Crystal  Case  Theory  Remark  Shortest N-W bond length between adsorbate and surface [Å]  Shortest Zr-O bond length between adsorbate and surface [Å]  Maximum adsorption-induced Zr–N bond length change [Å]  Maximum adsorption-induced C–N bond length change [Å]  Maximum adsorption-induced C–H bond length change [Å]
Zr(NMe2)4 adsorbed on W(110), with half a layer of O in threefold hollows (2×1)  undissociated, 0.88 molecules/nm²  r²SCAN+rVV10  partly dissociated, with a bond stretched by over 18%  2.30  2.22  0.512  0.043  -0.010